Simulation summary

ZrPt2Se6 (space group P-3m1), at 8 GPa by rVV10 (remark: without LO-TO splitting) → maximum zone-center phonon frequency (no LO-TO splitting) 263 1/cm
CdSrAsI (space group R3̄m), +2% biaxial strain parallel to (0001) by r2SCAN+D3(BJ) (remark: without LO-TO splitting) → maximum zone-center phonon frequency (no LO-TO splitting) 178 1/cm